First-principles data

compound  system  method  remark  result
low-cristobalite SiO2(101) carrying 4.9 single (Q³) SiOH groups per 100 Å²  reaction In-O-H* + InMe3 → In-O-InMe2* + CH4 (next cycle's ligand exchange; following O-H* + InMe3 → O-InMe2* + CH4 and then O-InMe2* + H2O → O-InMe(OH)* + CH4 and then O-InMe(OH)* + H2O → O-In(OH)2* + CH4; the grafted In is bonded to one O and one OH of the surface), 1.63 nm² cell  transition-state theory on r²SCAN+rVV10  this method missed its lab check on barriers; the reference surface relaxed to a lower form; the starting fragment isn't quite the equation's  base-10 logarithm of the forward reaction rate constant (s⁻¹) from the adsorbed complex at 300 °C 6.7; base-10 logarithm of the forward reaction rate constant (s⁻¹) from the adsorbed complex at 400 °C 7.4
β-Si3N4(0001) with 6.0 NH2 and 6.0 NH per nm²  etch step (*N)2(*NH)SiF + HF(g) → (*N)2SiF2···*NH2 (HF adding across the Si-N back bond (to *NH); biaxially strained by -4%), 1.38 nm² cell  transition-state theory on RPBE//r²SCAN+rVV10  r2SCAN+rVV10 missed its lab check on barriers; a lower path may exist  log10 k (k in s⁻¹, reaction from the adsorbed state, 25 °C) -21.6; log10 k (k in s⁻¹, reaction from the adsorbed state, 250 °C) -7.0; log10 k (k in s⁻¹, reaction from the adsorbed state, 600 °C) 0.8
hydroxylated α-Al2O3(0001), with 15.3 bridging OH per nm²  reaction O-SiH(NMe2)2* + H2O → O-SiH(NMe2)(OH)* + HNMe2 (co-reactant's ligand exchange; following O-H* + SiH(NMe2)3 → O-SiH(NMe2)2* + HNMe2; the grafted Si is bonded to one O of the surface), 1.37 nm² cell  transition-state theory on r²SCAN+rVV10  this method missed its lab check on barriers; a higher saddle may lie on the way  base-10 logarithm of the forward reaction rate constant (s⁻¹) from the adsorbed complex at 300 °C -4.6; base-10 logarithm of the forward reaction rate constant (s⁻¹) from the adsorbed complex at 400 °C -2.1
anatase TiO2(001) with a terminal hydroxyl coverage of 4.7 OH/nm²  reaction O-H* + O-TiBr3* → (O)2TiBr2* + HBr (later ligand exchange; following O-H* + TiBr4 → O-TiBr3* + HBr; the grafted Ti is bonded to one O and one OH of the surface), 1.28 nm² cell  transition-state theory on ωB97M-V//r²SCAN+rVV10  r2SCAN+rVV10 missed its lab check on barriers  log10 k (k in s⁻¹) at 100 °C 5.7; log10 k (k in s⁻¹) at 200 °C 7.1; log10 k (k in s⁻¹) at 300 °C 8.0; log10 k (k in s⁻¹) at 400 °C 8.7
Ge(001) 2×1 surface without co-adsorbates  reaction PCl2* → PCl* + Cl* (decomposition of an adsorbed fragment; the group's Cl moves to a surface Ge atom that is two bonds from its site, and its P atom bonds to a surface Ge atom that is bonded to its site) at neighbouring atoms of two dimers in one row (Ge-PCl2 and Ge-Cl), 2.56 nm² cell  transition-state theory on RPBE//r²SCAN+rVV10  r2SCAN+rVV10 missed its lab check on barriers; a spin crossing wasn't calculated  log10 k (k in s⁻¹) at 300 °C 7.3; log10 k (k in s⁻¹) at 400 °C 8.1; log10 k (k in s⁻¹) at 500 °C 8.7
bare monoclinic ZrO2(-111)  reaction TiCl3* → TiCl2* + Cl* (further dissociation; following TiCl4 → TiCl3* + Cl*; the grafted Ti is bonded to two O of the surface), 1.33 nm² cell  transition-state theory on rev-vdW-DF2//r²SCAN+rVV10  not checked against measurements  log10 k (k in s⁻¹) at 100 °C 11.4; log10 k (k in s⁻¹) at 200 °C 11.6; log10 k (k in s⁻¹) at 300 °C 11.8; log10 k (k in s⁻¹) at 400 °C 11.8
Si(001) 2×1 surface without co-adsorbates  reaction SiH2Cl* → SiH2* + Cl* (decomposition of an adsorbed fragment; the group's Cl moves to a surface Si atom that is three or more bonds from its site, and its Si atom bonds to a surface Si atom that is two bonds from its site) at the two atoms of one dimer (Si-SiH2Cl and Ge-Cl), 2.36 nm² cell  transition-state theory on HSE06-D3(BJ)//r²SCAN+rVV10  r2SCAN+rVV10 missed its lab check on barriers; a state with two lone dangling bonds may have a lower, spin-polarized form; the reference surface relaxed to a lower form  log10 k (k in s⁻¹) at 400 °C 7.7; log10 k (k in s⁻¹) at 600 °C 8.6
Si(100)-(2×1), with one H on each dimer atom  etch step (*Si)2(*SiH)SiF + HF(g) + H2O(g) → (*Si)(*SiH)SiF2 + *SiH + H2O(g) (HF breaking the Si-Si back bond, with H2O as the proton's relay; doped with As; As in place of a subsurface Si, two bonds from the site), 1.18 nm² cell  transition-state theory on rev-vdW-DF2//r²SCAN+rVV10  r2SCAN+rVV10 missed its lab check on barriers; a lower path may exist; a state is metallic, and so sensitive to the k-mesh; for very heavy doping, and the dopant's effect is uncertain by about 0.1 eV  log10 k (k in s⁻¹, reaction from the adsorbed state, 25 °C) -6.5; log10 k (k in s⁻¹, reaction from the adsorbed state, 250 °C) 1.5; log10 k (k in s⁻¹, reaction from the adsorbed state, 600 °C) 5.8